Formula & Space group & Functional & Result \\
\hline
MnMoN2 & P63/mmc & DFT-r2SCAN & electron effective mass in the ab plane 0.90 mₑ; c-axis electron effective mass 0.56 mₑ \\
C14H12Cl2CuN4S2 & P2_1, no. 4 & r2SCAN+rVV10 & valence-band separation E_v1 − E_v2 within the VBM spin channel 0.01 eV \\
Ca6Au3N & P21/c & DFT-r2SCAN & nearest-neighbour bond length d(Ca–N) 2.41 angstrom; nearest-neighbour bond length d(Ca–Au) 2.91 angstrom \\
Pd2IrMg3Y3 & P-62m, no. 189 & DFT-r2SCAN & real part of the dielectric constant at a wavelength of 633 nm -9.5; imaginary permittivity ε″ at 633 nm 15 \\
Au4InGaBi2 & P2/m & DFT-r2SCAN & zz component of the In electric-field-gradient tensor in its principal axis system 12.9 ×10²¹ V/m²; η_Q(In) 0.19; absolute value of eQV_zz/h at the indium nucleus 242 MHz; highest pure quadrupole resonance frequency of indium 40.2 MHz; zz component of the Ga electric-field-gradient tensor in its principal axis system 7.12 ×10²¹ V/m²; η_Q(Ga) 0.09 \\
AgHgPS4 & Pc & DFT-r2SCAN & stiffness coefficient c44 16.3 GPa; stiffness coefficient c55 16.9 GPa; stiffness coefficient c66 12.7 GPa; stiffness coefficient c15 3.8 GPa; stiffness coefficient c25 -2.0 GPa; stiffness coefficient c35 -2.1 GPa \\
ZnTi3C & Pm-3m, no. 221 & DFT-r2SCAN & Fermi-level density of states 0.59 per eV per atom \\
PtPd2Mg5 & Pbam, no. 55 & DFT-r2SCAN & reflectance at 450 nm 59 %; reflectance at 550 nm 68 %; reflectance at 633 nm 73 %; reflectance at 650 nm 75 % \\
CuGeSbO5 & C2/c, no. 15 & DFT-r2SCAN & K_0 124 GPa \\
Au3RhCa2Ge4 & P-4m2, no. 115 & DFT-r2SCAN & ε_2^inter(0.5 eV) 74; ε_2^inter(0.75 eV) 37; ε_2^inter(1 eV) 32; ε_2^inter(1.25 eV) 20; ε_2^inter(1.5 eV) 16; ε_2^inter(2 eV) 9.5 \\
AgCu2Zr2 & P4/mbm, no. 127 & DFT-r2SCAN & reflectance at 450 nm 52 %; reflectance at 550 nm 47 %; reflectance at 633 nm 50 %; reflectance at 650 nm 51 % \\
MgTlCs2Cl5 & Immm, no. 71 & r2SCAN+rVV10 & electron density-of-states effective mass 1.1 mₑ; effective DOS N_c (T = 300 K) 3.1e+19 per cm³; CB1–CB2 separation 1.06 eV; effective mass of holes 2.2 mₑ; m*_DOS,h 4.0 mₑ; effective valence band density of states (300 K) 2e+20 per cm³ \\
V12BaS16 & Cm, no. 8 & DFT-r2SCAN & E_form -1.38 eV atom⁻¹ \\
TiAuS2 & P6_3/mmc, no. 194 & DFT-r2SCAN & E_form -1.07 eV atom⁻¹ \\
C10H5Ag2N3O4 & Cc, no. 9 & r2SCAN+rVV10 & nearest-neighbour bond length d(Ag–O) 2.14 angstrom \\
GaCoCu2O4 & P-3m1, no. 164 & r2SCAN+U & zz component of the Cu electric-field-gradient tensor in its principal axis system -7.88 ×10²¹ V/m²; η_Q(Cu) 0.00; absolute value of eQV_zz/h at the copper nucleus 41.9 MHz; highest pure quadrupole resonance frequency of copper 21.0 MHz; zz component of the Co electric-field-gradient tensor in its principal axis system -0.54 ×10²¹ V/m²; η_Q(Co) 0.00 \\